Calculated properties

Ti$_{3}$Pd$_{3}$SiGe$_{2}$ (P-62m) | LDA (remark: doubtful: it includes the strain energy of another functional's geometry) | mixing energy relative to TiPdGe and TiPdSi in the P-62m structure: -12.78 meV/atom